Computed values

[r²SCAN+U] ludwigite-type Ni₂GaO₅B: per-axis rms displacement of Ni atoms from equilibrium at 0 K = 0.038 Å, per-axis rms displacement of Ga atoms from equilibrium at 0 K = 0.036 Å, per-axis rms displacement of B atoms from equilibrium at 0 K = 0.049 Å, per-axis rms displacement of O atoms from equilibrium at 0 K = 0.051 Å
[r²SCAN+rVV10] monoclinic Pr₂Br₅ (space group P2₁/m): per-axis rms displacement of Pr atoms from equilibrium at 0 K = 0.038 Å, per-axis rms displacement of Br atoms from equilibrium at 0 K = 0.047 Å
[r²SCAN+rVV10] trigonal In₂Bi₄S₉ (space group P3̄c1): per-axis rms displacement of Bi atoms from equilibrium at 0 K = 0.038 Å, per-axis rms displacement of In atoms from equilibrium at 0 K = 0.043 Å, per-axis rms displacement of S atoms from equilibrium at 0 K = 0.057 Å
[DFT (r2SCAN)] half-Heusler NiZrGe: per-axis rms displacement of Zr atoms from equilibrium at 0 K = 0.033 Å, per-axis rms displacement of Ni atoms from equilibrium at 0 K = 0.039 Å, per-axis rms displacement of Ge atoms from equilibrium at 0 K = 0.037 Å